[GGA-PBEsol] Mg5ZnO6 (P-3m1), indium incorporated on the zinc sublattice (InZn), substitution level 1/4: substitution energy E_sub = 2.18 eV